Simulation summary

[r²SCAN+rVV10//rev-vdW-DF2] formation of RuF₄* and AlF* from RuF₅* and Al* on the Al/Ru-terminated RuAl (110) facet (remark: this method puts whole depositions too far uphill; the energy of spin polarization is rev-vdW-DF2's; the slab's lower magnetic state isn't used): reaction energy with each species adsorbed separately = -2.10 eV